Computed values

O2 on 1 ML fcc-site H preadsorbed on Co(0001), intact molecule, surface coverage 1.19 nm^-2
functional: r²SCAN+rVV10
remark: at best metastable, as a reacted form is lower in r2SCAN+rVV10
min. nonbonded d(O···Co), O in adsorbate, Co in surface: 3.56 angstrom
largest adsorption-induced change in O-O bond length: 0.002 angstrom